TiSi₂ [Fddd, orthorhombic], P at an interstitial site (Pᵢ), another low site, P takes a site of Si and pushes that atom out, P next to 3 Si and 4 Ti, host Si displaced off the lattice sites, 0.44 Å from the nearest ideal Si site by DFT (r2SCAN) (remark: rough, from a coarse k-mesh) → defect relaxation volume 16.3 Å³
surface reaction cyclo[CH₂CH₂CH₂CH₂CHCH](ads) → cyclo[CH₂CH₂CH₂CHCHCH](ads) + H(ads) on Cu(111) by harmonic transition-state theory on RPBE//rev-vdW-DF2 → log10 of the reverse rate constant in s⁻¹ at 300 °C, per site at unit coverages 8.9, log10 γ at 300 °C, γ = reaction probability per gas-surface collision -19.0